As measured, unstrained HgCr2S4 (spinel, Fd-3m) has a saturation moment per atom of 0.78 μB (in a saturating field, metamagnetic, spiral order in zero field). At the LDA level, HgCr2S4 (space group Fd-3m) (-1% uniaxial strain along [001]) shows a net magnetic moment of 0.9 μB per atom. At the LDA level, monoclinic CuFeI$_4$ (space group Cm, #8) (under biaxial strain of -1.5% in the (001) plane) shows a net magnetic moment of 0.6 μB per atom. According to LDA, VAl3O6 (space group R3) has a net magnetic moment of 0.2 μB per atom. At the GGA-PBEsol level, V2SnPbH2 (space group Pmm2) shows a net magnetic moment of 0.3 μB per atom. At the WC level, tetragonal Na$_2$NiCoAs$_2$ (space group P-4m2, #115) (under biaxial strain of -2.25% in the (110) plane) shows a net magnetic moment of 0.3 μB per atom. At the GGA-PBE level, rhombohedral Mn$_3$Co$_2$O$_5$ (space group R-3m, #166) (-2.25% biaxial strain in (11-20), no Poisson relaxation) shows a net magnetic moment of 1.8 μB per atom. At the GGA-PBEsol level, monoclinic MnZnAl$_4$Te$_8$ (space group C2, #5) shows a net magnetic moment of 0.4 μB per atom. At the HSEsol level, cubic VTiSi (space group F-43m, #216) shows a net magnetic moment of 1.5 μB per atom.